Calculated properties

r²SCAN gives a neutral Ga-on-Al antisite in GaAlPN (Pmm2) (32-atom cell) (remark: doubtful) a density of electronic states g(E) within roughly 0.4 eV on either side of the Fermi level of 0.032 states/eV per atom.
GGA-PBE gives indium replacing aluminum (site 3 of 3) in BaSrAl<sub>8</sub> (C2/m) (1 in 24) a substitution energy of -0.01 eV.
LDA predicts that C substituting for N in Zr2AlN (P63/mmc) (1 in 8) has a density of electronic states g(E) within roughly 0.4 eV on either side of the Fermi level of 0.377 states/eV per atom.
GGA-PBEsol gives a (11-20) slab of IrCoSi<sub>4</sub> (R-3m) (7.7 Å film) a calculated energy band gap of 0.00 eV.
PBE+D3(BJ) gives a neutral Te vacancy (site 1 of 4) in TiMo3S4Te4 (P3m1) (36-atom cell) a density of electronic states g(E) within roughly 0.4 eV on either side of the Fermi level of 0.306 states/eV per atom.
GGA-PBEsol predicts that HfZr3O8 (C2/m) has a cell length a of 9.682 Å, a unit cell dimension b of 6.458 Å, a lattice constant c of 4.841 Å, a crystal density of 6.366 g/cm3, an average nearest-neighbor distance of 2.090 Å and a β angle of the conventional unit cell of 90.07 deg.
GGA-PBE predicts that a (10-10) slab of AlInO<sub>3</sub> (P6<sub>3</sub>/mmc) (11.3 Å film) (remark: doubtful: it includes the strain energy of another functional's geometry) has a surface energy of 0.88 J m-2.
GGA-PBEsol predicts that a (100) slab of ZrO<sub>2</sub> (P4<sub>2</sub>/nmc) (3.6 Å film) has an ionization potential (IP) of 6.29 eV.
revPBE predicts that a (010) thin film of CrMnAs<sub>2</sub> (about 12 Å thick (on the ordered crystal's own axes), with Fe for the outermost Cr) has a magnetic moment of 0.94 μB/atom.
GGA-PBE gives iron replacing zinc in wurtzite ZnSe (under +2% of biaxial strain in the (0001) plane, 5.56% Fe) a cell length a of 4.131 Å, a lattice constant c of 6.571 Å, a ⟨d<sub>NN</sub>⟩ (dopant site, 4-fold coordination) of 2.480 Å and a relative change in volume per atom of -0.139 %.
GGA-PBEsol predicts that Al2InGaO6 (R3) has a conduction-band effective mass of 0.31 m₀.
MACE-MPA-0+D3(BJ) (machine-learned potential) gives a 2D slab of MgSn<sub>3</sub>O<sub>4</sub> (I4mm) (1 layer) a ΔE<sub>f</sub> of -1.58 eV atom⁻¹.
GGA-PBEsol gives a (0001) slab of ScSn<sub>3</sub> (P6<sub>3</sub>/mmc) (11.3 Å film) a surface energy of 0.50 J m-2.
optB88-vdW gives P substituting for Si in 2H-SiC (P63mc) (under -0.75% of biaxial strain in the (0001) plane, 1 in 18) (remark: doubtful: it includes the strain energy of another functional's geometry) a substitution energy of 2.61 eV.
Measurements on Ba2S3 (I41md) find a = 6.112, c = 15.95 Å (single crystal, X-ray diffraction) and a density of 4.13 g/cm³ (single crystal, X-ray density, X-ray diffraction). r²SCAN gives Ba<sub>2</sub>S<sub>3</sub> (I4<sub>1</sub>md) a cell length a of 6.013 Å, a lattice constant c of 16.11 Å, a crystal density of 4.230 g/cm3, an average nearest-neighbor distance of 2.702 Å and a shortest interatomic distance d<sub>min</sub> of 2.099 Å.
GGA-PBEsol gives sulfur replacing chlorine in Li<sub>2</sub>ZnCl<sub>4</sub> (I4<sub>1</sub>/amd) (1 in 16) a substitution energy of 2.88 eV.
MACE-MPA-0 (machine-learned potential) predicts that LiPbOI (C2/m) (remark: without LO-TO splitting) has a highest optical phonon frequency at Γ of 539 1/cm.
PBE+D3 predicts that a (010) slab of SbPO<sub>4</sub> (P2<sub>1</sub>/m) (10.9 Å film) has an ionization potential (IP) of 6.80 eV.
GGA-PBEsol predicts that a (100) slab of Ge<sub>3</sub>Si<sub>2</sub>C (Imm2) (7.2 Å film) has a work function of 4.70 eV.
HSE predicts that CaB<sub>2</sub>C<sub>2</sub> (I4/mcm) has a calculated energy band gap of 1.03 eV.
TPSS predicts that antimony replacing germanium in GeSi<sub>5</sub> (P-3m1) (1 in 6) (remark: doubtful: it includes the strain energy of another functional's geometry) has a substitution energy of 1.17 eV.
LDA gives a neutral antimony vacancy in InAlNSb (R3m) (28-atom cell) a density of electronic states g(E) within roughly 0.4 eV on either side of the Fermi level of 0.210 states/eV per atom.
LAK predicts that iron replacing tungsten (next to 6 S) in a sheet of W<sub>2</sub>MoS<sub>4</sub>Se<sub>2</sub> (25% Fe) has an electron affinity (EA) of 5.20 eV.
GGA-PBE predicts that a neutral lithium vacancy in Be<sub>2</sub>Li (Fd-3m) (48-atom cell) has a density of electronic states g(E) within roughly 0.4 eV on either side of the Fermi level of 0.272 states/eV per atom.